Computed values

NaCrSnS$_4$ [Pm, No. 6] / DFT-r2SCAN / ΔE$_f$ -0.95 eV per atom
LaIn$_2$ [Fd$\bar{3}$m, No. 227] / DFT-r2SCAN / abs. cross section per particle volume (small sphere in water, 400–700 nm) 12 μm²/μm³ / abs. cross section per particle volume (small sphere in water, 700–1350 nm) 4.2 μm²/μm³
La$_4$PdSi$_3$ [Pmm2, No. 25] / DFT-r2SCAN / La 5d partial density of states at the Fermi level per eV per La atom 0.70 / La 4f partial density of states at the Fermi level per eV per La atom 0.081 / Pd 4d partial density of states at the Fermi level per eV per Pd atom 0.18 / Si 3p partial density of states at the Fermi level per eV per Si atom 0.30
InSe$_3$ [P1, No. 1] / DFT-HSE06 / theoretical E$_{gap}$ 1.45 eV
CaInSe$_2$ [P4/mmm, No. 123] / r2SCAN+rVV10 / real part of the relative permittivity at 633 nm 4.5 / imaginary part of the dielectric function at 633 nm 0.26
C20H28MgNa2O26 [C2/m] / r2SCAN+rVV10 / CBM effective mass 6.20 mₑ
SrIr$_6$Ge$_3$Si [P$\bar{6}$m2, No. 187] / DFT-r2SCAN / reflectivity (450 nm) 46 % / reflectivity (550 nm) 51 % / reflectivity (633 nm) 52 % / reflectivity (650 nm) 52 %
CaAg$_2$ZnIn [Imm2, No. 44] / DFT-r2SCAN / spectral width of the hyperbolic regime 0.00 eV / interband ε$_2$ averaged over 800–2500 nm 32
NdMnSi2 [Cmcm] / DFT-r2SCAN / ρλ product along the least favorable axis 61.2 ×10⁻¹⁶ Ω m²
TbRhSi3 [I4mm] / DFT-r2SCAN / rigidity modulus 60.8 GPa / modulus of elasticity in tension 158 GPa / ν 0.30 / mass density 6.82 g cm⁻³ / B 131 GPa / universal elastic anisotropy (A$_U$) 0.05
BaSrNiRh [R3m, No. 160] / r2SCAN+rVV10 / average Bader volume of Ba 41.6 Å^3 / average Bader volume of Sr 34.6 Å^3 / average Bader volume of Ni 20.6 Å^3 / average Bader volume of Rh 28.9 Å^3
K3Sr2UO6 [C2/m] / DFT-HSE06 / theoretical minimum vertical gap between the valence and conduction bands 3.96 eV